Calculated properties

Crystal & Case & Theory & Remark & log₁₀ of the reaction probability per gas-surface collision at 300 °C, without blocking by the layer \\
\hline
reaction Ru(EtCp)(dmpd)* → Ru(EtCp)* + dmpd* on Ru(0001) precovered with 1.3 (EtCp) per nm² & 1.59 nm² cell, dmpd: 2,4-dimethylpentadienyl & harmonic transition-state theory on RPBE//rev-vdW-DF2 & only an estimate, as no saddle converged; may be too fast, as any rise to the separated fragments isn't counted & -34.1 \\
the reaction Si2H6* → 2 SiH3* on Mo(110) precovered with 10.7 F per nm² & 1.12 nm² cell & harmonic transition-state theory on rev-vdW-DF2 & this method missed its lab check on clean surfaces' barriers; the layer has a lower arrangement that the search missed; any barrier to entering the layer is left out; only an estimate, as no saddle converged; further bonds break past the saddle & -1.7 \\
the reaction HCOOH* → COOH* + H* on Rh(111) precovered with 6.0 Cl per nm² & 1.01 nm² cell & harmonic transition-state theory on optB88-vdW//rev-vdW-DF2 & the same calculation in rev-vdW-DF2 missed its lab check on clean surfaces' barriers; any barrier to entering the layer is left out & -2.7 \\